First-principles data

bradleyite (Na3Mg(CO3)(PO4))
functional: r2SCAN meta-GGA
specific heat c_v at 298 K: 0.898 J/g·K

LaPdPb (P-62m)
functional: r2SCAN meta-GGA
highest phonon energy ħω_max: 19 meV

Ba3CaGe2O8 (P-3m1)
functional: r2SCAN meta-GGA
remark: has imaginary modes; without LO-TO splitting
top zone-centre optical mode: 823 cm⁻¹

B6C (R-3m), at 600 K
functional: r2SCAN meta-GGA
frequency at which the normalised accumulated lattice thermal conductivity reaches 50%: 207 cm⁻¹
frequency at which the normalised accumulated lattice thermal conductivity reaches 90%: 415 cm⁻¹

RuAsP (P2/m)
functional: r2SCAN meta-GGA
phonon cut-off frequency ν_max: 444 cm⁻¹
average phonon frequency ⟨ω⟩: 253 cm⁻¹
first-moment Debye temperature: 486 K
width of the largest phonon bandgap: 0 cm⁻¹
zero-point vibrational energy: 47.1 meV/atom
specific heat c_v at 298 K: 0.317 J/g·K

ZnAl2Te2Se2 (C2)
functional: r2SCAN meta-GGA
single-axis r.m.s. amplitude of vibration of Te at 0 K: 4.0 pm
single-axis r.m.s. amplitude of vibration of Te at room temperature: 10.3 pm

YAuO3 (P21/m), at 600 K
functional: r2SCAN meta-GGA
κ-weighted median phonon group velocity for transport along the most conductive direction: 2.2 km/s
τ_median of heat carriers along the axis of largest κ: 5.3 ps

CaBiF5 (P21/c)
functional: r2SCAN meta-GGA
remark: has imaginary modes
softest phonon mode frequency (negative if unstable): -25 cm⁻¹
phonon cut-off frequency ν_max: 491 cm⁻¹
highest LO phonon frequency at Γ: 491 cm⁻¹